We ran r2SCAN on Ga1 Ru5 Sc6 [Immm, #71] and found that its mean interband ε2 from 800 to 2500 nm is 45.
We ran r2SCAN on Ga1 Se5 Y6 [C2/m, #12] and found that its mean interband ε2 from 800 to 2500 nm is 6.0.